First-principles data

zinc-blende ZnSe, vacant Se lattice site, q = +2, without phonon-carrier scattering / PBEsol (partly with r2SCAN force constants) + T-matrix and Boltzmann transport (remark: the same calculation in r2SCAN missed its lab check on dopants that give free carriers; the defect's scattering is probably a little low; a lower structure may have been missed; this charge state may not be the stable one) / lattice thermal conductivity at 300 K for a defect concentration of 1 × 10¹⁷ cm⁻³: 18.1 W/(m K) / k_L (300 K, defect conc. 1e18 cm⁻³): 17.9 W/(m K) / lattice heat conductivity for 1 × 10¹⁹ defects per cubic centimeter at 300 K: 15.9 W/(m K) / phonon thermal conductivity at 300 K and a defect density of 1 × 10²⁰ cm⁻³: 9.29 W/(m K) / phonon thermal conductivity at 300 K and a defect density of 1 × 10²¹ cm⁻³: 3.64 W/(m K)
tetragonal rutile SnO2, substitutional Cl on the O site (Cl_{O}), defect charge +1, conc. 1E20 cm-3, w/o free-carrier scattering, directional avg. / PBEsol (partly with r2SCAN force constants) + T-matrix and Boltzmann transport (remark: the same calculation in r2SCAN missed its lab check on dopants that give free carriers) / lattice thermal conductivity κ_L at 300 K in the mass-only approximation for defect scattering: 37.4 W/(m K)
3C-SiC, substitutional Cr on the C site (Cr_{C}), +2 charge state with 2 unpaired spins, chromium displaced to an interstitial-like position next to its vacated site, excluding scattering by free carriers / PBEsol (partly with r2SCAN force constants) + T-matrix and Boltzmann transport (remark: the same calculation in r2SCAN missed its lab check on dopants that give free carriers; the defect's scattering is probably a little low; leaves out scattering by the defect's spin or reorientation; may not be converged in the phonon mesh; from a small supercell, whose images affect the defect strongly; the force constants are rough; sensitive to a small gap between the defect's levels) / lattice thermal conductivity at 300 K for a defect concentration of 1 × 10¹⁷ cm⁻³: 479 W/(m K) / k_L (300 K, defect conc. 1e18 cm⁻³): 446 W/(m K) / lattice heat conductivity for 1 × 10¹⁹ defects per cubic centimeter at 300 K: 306 W/(m K) / phonon thermal conductivity at 300 K and a defect density of 1 × 10²⁰ cm⁻³: 125 W/(m K)
rock-salt MgO, As interstitial (As_{i}), charge state -1, free-carrier scattering neglected, defect concentration 1 × 10²⁰ cm⁻³ / PBEsol (partly with r2SCAN force constants) + T-matrix and Boltzmann transport (remark: the same calculation in r2SCAN missed its lab check on dopants that give free carriers; the defect's scattering is probably a little low) / LTC at 300 K with the defect modelled as massless and altering only the interatomic force constants: 28.7 W/(m K)
beta-Ga2O3, substitutional Rh on the Ga site (Rh_{Ga}), charge-neutral defects at octahedral gallium sites, mean over crystal directions / r2SCAN + T-matrix and Boltzmann transport (remark: this method missed its lab check) / lattice thermal conductivity at 300 K for a defect concentration of 1 × 10¹⁷ cm⁻³: 18.7 W/(m K) / k_L (300 K, defect conc. 1e18 cm⁻³): 18.7 W/(m K) / lattice heat conductivity for 1 × 10¹⁹ defects per cubic centimeter at 300 K: 18.7 W/(m K) / phonon thermal conductivity at 300 K and a defect density of 1 × 10²⁰ cm⁻³: 18.1 W/(m K) / phonon thermal conductivity at 300 K and a defect density of 1 × 10²¹ cm⁻³: 14.5 W/(m K)
ZnInGaO4 [R3m], substitutional Be on the Zn site (Be_{Zn}), ordered structure, neutral charge state, defect concentration 1×10²⁰ cm⁻³ / PBEsol (partly with r2SCAN force constants) + T-matrix and Boltzmann transport (remark: the same calculation in r2SCAN missed its lab check; the real, disordered material conducts heat much less well) / κ_ph(300 K) along c: 15.6 W/(m K)
monoclinic HfO2 [P21/c], As on O's site, threefold O site, charge +5, As relaxed off the site, like an interstitial beside a vacancy, no free-carrier scattering, averaged over directions / r2SCAN + T-matrix and Boltzmann transport (remark: this method missed its lab check on dopants that give free carriers; the defect's scattering is probably a little low; the host's anharmonic force constants fit less well than usual) / lattice thermal conductivity at 300 K for a defect concentration of 1 × 10¹⁷ cm⁻³: 13.0 W/(m K) / k_L (300 K, defect conc. 1e18 cm⁻³): 12.9 W/(m K) / lattice heat conductivity for 1 × 10¹⁹ defects per cubic centimeter at 300 K: 12.1 W/(m K) / phonon thermal conductivity at 300 K and a defect density of 1 × 10²⁰ cm⁻³: 8.40 W/(m K) / phonon thermal conductivity at 300 K and a defect density of 1 × 10²¹ cm⁻³: 3.79 W/(m K)
ZnTe [F-43m], N on Te's site, charge -1, no free-carrier scattering, 1e20 defects/cm³ / HSE06 (partly with r2SCAN force constants) + T-matrix and Boltzmann transport (remark: the same calculation in r2SCAN missed its lab check on dopants that give free carriers; the defect's scattering is probably a little low) / lattice thermal conductivity at 300 K with a boundary scattering length of 20 nm: 2.27 W/(m K) / lattice thermal conductivity at 300 K with a boundary scattering length of 100 nm: 4.47 W/(m K) / lattice thermal conductivity at 300 K with a boundary scattering length of 1000 nm: 8.73 W/(m K)
wurtzite BeO [P63mc], substitutional La on the Be site (La_{Be}), defect charge +1, conc. 1E20 cm-3, w/o free-carrier scattering, directional avg. / r2SCAN + T-matrix and Boltzmann transport (remark: this method missed its lab check on dopants that give free carriers; the defect's scattering is probably a little low) / LTC at 300 K with the defect modelled solely by changes in interatomic force constants: 131 W/(m K)